Simulation summary

With r²SCAN, we obtain for an extra O atom in amorphous W50Si20N30 (in one cell, at the highest saddle of the easiest endless path, with nearby atoms Si 1.67, W 2.08, W 2.09, W 2.58 Å away) (remark: a learned potential made the glass) an imaginary vibrational wavenumber of the oxygen atom in a frozen host matrix, lowest of three modes of 143 1/cm, a middle of the three O normal-mode frequencies in a rigid host of 483 1/cm and a frequency of the highest of three localized O vibrations with the host held fixed of 723 1/cm.